With r2SCAN+rVV10, we obtain for HfCl4 adsorbed on a full inhibitor layer of (dimethylamino)trimethylsilane (bound by SiMe3(NMe2) → SiC5H14N* + ½ H2; 1.9 per nm²) on distorted bare cubic TaN(100) surface (surface cell area 1.54 nm²) (remark: not checked against measurements; its electronic state is in doubt; the ideal slab's distortion is peculiar to this cell) an adsorption energy for molecular (undissociated) adsorption, negative if favourable of -2.78 eV.